| compound | symmetry | system | theory | B<sub>0</sub> [GPa] |
|---|---|---|---|---|
| HfNiGe | F-43m, no. 216 | - | r²SCAN | 159 |
| rutile-type osmium(IV) oxide | - | at 7.5 GPa | PET-OMAD-S (machine-learned potential) | 316 |